r2SCAN+rVV10 predicts that monoclinic Ba6 Cl1 I3 Sb2 (space group C2/m, monoclinic) has a g(E_F) of 0.39 per eV per atom.
r²SCAN predicts that Y2NiRuZn (space group Imm2) has a g(E_F) of 0.65 per eV per atom.
r²SCAN predicts that CaNiIrGe2 (space group I-4m2) has a g(E_F) of 0.41 per eV per atom.
r²SCAN gives orthorhombic Ga1 La6 Ni2 (space group Immm, orthorhombic) a g(E_F) of 0.77 per eV per atom.
r²SCAN gives Ra2PtCmO6 (space group Fm-3m) a g(E_F) of 1.00 per eV per atom.
r²SCAN predicts that monoclinic In5 Mn2 Zr4 (space group P2/m, monoclinic) has a g(E_F) of 0.50 per eV per atom.
r²SCAN predicts that rhombohedral O1 Zr4 (space group R-3, rhombohedral) has a g(E_F) of 0.34 per eV per atom.
r²SCAN predicts that tetragonal Ca1 Mn4 Sn6 (space group I-42m, tetragonal) has a g(E_F) of 0.46 per eV per atom.